DFT results

| formula | space group | method | result |
|---|---|---|---|
| cubic Ca$_2$PdSb | Fm$\bar{3}$m | r2SCAN+rVV10 | computed band gap 0.00 eV |
| orthorhombic CaNi$_2$O$_4$ | Imma | r2SCAN+U | total magnetic moment per atom 0.00 μB per atom |